DFT results

Formula & Space group & System & Functional & Remark & Result \\
\hline
BaSnS$_{3}$ & Pnma & Ba antisite on the Sn site (BaSn) & r²SCAN+rVV10 with HSE06 band edges & further charges may be stable & luminescence band width at room temperature for capture of a hole by the defect with charge -2 0.31 eV \\
monoclinic HfO2 & P21/c & Ti on Hf's site next to Y on Hf's site & HSE06 hybrid DFT & shallow levels aren't counted & lowest stable charge state -3 e \\
ordered CuIn$_{0.5}$Al$_{0.5}$Se$_{2}$(102) surface & I$\bar{4}$ & outermost layer Se, subsurface Cu$_{2}$InAlSe$_{2}$, from the bulk band edges & r2SCAN meta-GGA & - & ionization potential (IP) 5.23 eV \\
MgBeS$_{2}$ & I$\bar{4}$2d & Be antisite on the Mg site (BeMg) & HSE06 hybrid DFT & - & (+2/0) defect level above the top of the valence band 0.20 eV; (+2/0) defect level below the bottom of the conduction band 3.99 eV \\
Bi$_{3}$In$_{5}$S$_{12}$ & C2/m & Bi vacancy defect (VBi), site multiplicity 4, Wyckoff letter i, coordinates 0.45, 0, 0.29 & r²SCAN with HSE06 band edges & further charges may be stable & (+1/−3) defect level above the top of the valence band 0.93 eV; (+1/−3) defect level below the bottom of the conduction band 1.16 eV \\
orthorhombic GeS$_{2}$ & Fdd2 & S self-interstitial ($\mathrm{S_{i}}$) & HSE06 hybrid DFT & From another starting structure this defect rearranged the whole cell, so a lower form exists, its energies are upper limits, and its levels may be wrong & (+2/0) defect level above the top of the valence band 0.85 eV; (+2/0) defect level below the bottom of the conduction band 2.68 eV \\
topaz-type Al$_{2}$GeO$_{4}$F$_{2}$(100) surface & - & outermost layer 2 O, subsurface O, from the bulk band edges & HSE06 hybrid DFT & - & ionization potential (IP) 10.55 eV \\
zinc-blende GaAs & F-43m & S on As's site, in the growth that favours it most & r²SCAN with HSE06 band edges & further charges may be stable & formation energy at the VBM for charge state +1 -0.10 eV; formation energy at the VBM for charge state 0 1.25 eV \\